First-principles data

baddeleyite-type hafnium dioxide, As dopant on a Hf site (As_Hf), total magnetic moment 0 μB for q = +1 and 1 μB for q = 0 by DD-r²SCAN (remark: one charge is never the lowest (negative U); such values missed their lab check) → Eem^vert (e⁻ capture, initial q = +1) 0.96 eV, E_abs for electron photoemission to the conduction band from q = 0 (vertical) 5.54 eV